First-principles data

r2SCAN predicts that tetragonal Pt2PdIn in I-4m2 has a R at λ = 450 nm of 57 %, a R at λ = 550 nm of 59 %, a R at λ = 633 nm of 59 % and a R at λ = 650 nm of 60 %.